Computed values

Crystal & Symmetry & Case & Theory & Remark & Result & expt. \\
\hline
CsK2CdF5 & Immm, #71 & - & DD-r²SCANH & - & calculated largest gap near EF 9.832 eV; calculated E_LUMO − E_HOMO 9.832 eV & - \\
Mg3Y2Si3N8 & Pm, #6 & V_N^× defect (site 1 of 6), 32 atoms per supercell & r²SCAN & - & calculated largest gap near EF 0.750 eV; calculated E_LUMO − E_HOMO 0.469 eV & - \\
Fr2AgInCl6 & Fm-3m, #225 & Pb_In defect, 1 in every 4 substituted & HSE & - & calculated largest gap near EF 2.527 eV; M_tot per cell 1 Bohr magnetons; largest single-site spin moment (m_max) 0.114 Bohr magnetons & - \\
LaCuW2O8 & P-1, #2 & P_O defect (site 7 of 8), 1 in every 16 substituted & r²SCAN+rVV10 & doubtful & calculated largest gap near EF 0.773 eV & - \\
MgCd2Zn3Se6 & P3m1, #156 & V_Se^× defect (site 2 of 6), 36 atoms per supercell & HSE & - & calculated largest gap near EF 2.105 eV; calculated E_LUMO − E_HOMO 2.105 eV & - \\
NiAs-type MgTe & - & - & r²SCAN & - & calculated largest gap near EF 1.404 eV; calculated E_LUMO − E_HOMO 1.404 eV & MgTe (zincblende, F-43m): band gap = 3.4 eV (direct, low temperature) \\
Na2Li2HfO4 & C2/m & neutral O vacancy (4-fold site), 27-atom cell & DSH & - & calculated largest gap near EF 4.082 eV; calculated E_LUMO − E_HOMO 2.435 eV & - \\
Hf2S3Se & P3m1 & - & DD-r²SCANH & - & calculated largest gap near EF 1.554 eV; calculated E_LUMO − E_HOMO 1.554 eV & - \\
chalcostibite CuSbS2 & - & - & LDA & - & calculated largest gap near EF 0.610 eV; calculated E_LUMO − E_HOMO 0.610 eV & band gap = 1.5 eV \\
Cs2ZrO3 & Cmcm, #63 & V_O^× defect (3-fold site), 36 atoms per supercell & revPBE0 & - & calculated largest gap near EF 3.291 eV; calculated E_LUMO − E_HOMO 2.807 eV & - \\
ordered Hg0.4Zn0.6Se0.4Te0.6 & Cm, #8 & Hg_Zn^× defect (site 3 of 3), 30 atoms per supercell & HSE & - & calculated largest gap near EF 0.625 eV; calculated E_LUMO − E_HOMO 0.625 eV & - \\
GdO2 & C2/m & - & RS-DDH & - & calculated largest gap near EF 5.873 eV; calculated E_LUMO − E_HOMO 5.873 eV; largest single-site spin moment (m_max) 6.841 Bohr magnetons & - \\
K3B6O10Cl & R3m, #160 & - & HSE & - & calculated largest gap near EF 6.911 eV; calculated E_LUMO − E_HOMO 6.911 eV & - \\
double perovskite Sr2AlNbO6 & - & Cl_O defect, 1 in every 24 substituted & optB88-vdW & - & calculated largest gap near EF 2.886 eV; calculated E_LUMO − E_HOMO 0.000 eV & - \\
MgHgZn2S4 & R3m & Cl substituting for S (next to 1 Hg and 3 Mg), 1 in 16 & HSE & - & calculated largest gap near EF 1.557 eV; calculated E_LUMO − E_HOMO 0.000 eV & - \\
Bi2Sb4Se3Te6 & P1, #1 & - & M06-SX & - & calculated largest gap near EF 0.689 eV; calculated E_LUMO − E_HOMO 0.689 eV & - \\